Task: estimate the AMSET without the carriers' screening of phonons (r²SCAN's bands fitted to HSE06's, with spin-orbit coupling) result for Bi2SeS2 in R3m.
Answer: share of polar phonons in the pure crystal's scattering of holes at 900 K 91 %, ratio of the best axis's peak power factor with holes at 900 K by AMSET to the worst axis's at that doping 1.3, peak power factor with holes at 900 K by AMSET along the best axis 14.2 μW/(cm K²), conductivity with 10¹⁹ holes per cm³ at 900 K by AMSET 17 S/cm and mobility with 10¹⁹ holes per cm³ at 900 K by AMSET 8 cm²/(V s)

Task: estimate the AMSET without the carriers' screening of phonons (r²SCAN's bands fitted to HSE06's, with spin-orbit coupling) result for rutile SnO2.
Answer: share of polar phonons in the pure crystal's scattering of holes at 900 K 99 %, ratio of the best axis's peak power factor with holes at 900 K by AMSET to the worst axis's at that doping 1.1, peak power factor with holes at 900 K by AMSET along the best axis 2.5 μW/(cm K²), conductivity with 10¹⁹ holes per cm³ at 900 K by AMSET 2 S/cm and mobility with 10¹⁹ holes per cm³ at 900 K by AMSET 1 cm²/(V s)

Q: What does AMSET without the carriers' screening of phonons (r²SCAN's bands fitted to HSE06's, with spin-orbit coupling) give for SiS in Cmc21?
A: The share of polar phonons in the pure crystal's scattering of holes at 900 K is 94 %, the ratio of the best axis's peak power factor with holes at 900 K by AMSET to the worst axis's at that doping is 8.2, the peak power factor with holes at 900 K by AMSET along the best axis is 26.2 μW/(cm K²), the conductivity with 10¹⁹ holes per cm³ at 900 K by AMSET is 26 S/cm and the mobility with 10¹⁹ holes per cm³ at 900 K by AMSET is 16 cm²/(V s).

Task: estimate the AMSET without the carriers' screening of phonons (r²SCAN's bands fitted to HSE06's, with spin-orbit coupling) result for La3BiO7 (lanthanum bismuth oxide) in Cmcm.
Answer: share of polar phonons in the pure crystal's scattering of holes at 900 K 99 %, ratio of the best axis's peak power factor with holes at 900 K by AMSET to the worst axis's at that doping 2.5, peak power factor with holes at 900 K by AMSET along the best axis 1.6 μW/(cm K²), conductivity with 10¹⁹ holes per cm³ at 900 K by AMSET 0.00 S/cm and mobility with 10¹⁹ holes per cm³ at 900 K by AMSET 0.0 cm²/(V s)

Task: estimate the AMSET without the carriers' screening of phonons (r²SCAN's bands fitted to HSE06's, with spin-orbit coupling) result for Y3AgCuAuTe6 in Cm.
Answer: share of polar phonons in the pure crystal's scattering of holes at 900 K 97 %, ratio of the best axis's peak power factor with holes at 900 K by AMSET to the worst axis's at that doping 3.6, peak power factor with holes at 900 K by AMSET along the best axis 12.0 μW/(cm K²), conductivity with 10¹⁹ holes per cm³ at 900 K by AMSET 23 S/cm and mobility with 10¹⁹ holes per cm³ at 900 K by AMSET 14 cm²/(V s)

Task: estimate the AMSET without the carriers' screening of phonons (r²SCAN's bands fitted to HSE06's, with spin-orbit coupling) result for CuAu3Ga2Al2Te8 in P2.
Answer: share of polar phonons in the pure crystal's scattering of holes at 900 K 94 %, ratio of the best axis's peak power factor with holes at 900 K by AMSET to the worst axis's at that doping 1.5, peak power factor with holes at 900 K by AMSET along the best axis 20.7 μW/(cm K²), conductivity with 10¹⁹ holes per cm³ at 900 K by AMSET 45 S/cm and mobility with 10¹⁹ holes per cm³ at 900 K by AMSET 28 cm²/(V s)

Task: estimate the AMSET without the carriers' screening of phonons (r²SCAN's bands fitted to HSE06's, with spin-orbit coupling) result for ordered Mg0.2Zn0.8O in P3m1.
Answer: share of polar phonons in the pure crystal's scattering of holes at 900 K 91 %, ratio of the best axis's peak power factor with holes at 900 K by AMSET to the worst axis's at that doping 43.9, peak power factor with holes at 900 K by AMSET along the best axis 6.4 μW/(cm K²), conductivity with 10¹⁹ holes per cm³ at 900 K by AMSET 2 S/cm and mobility with 10¹⁹ holes per cm³ at 900 K by AMSET 1 cm²/(V s)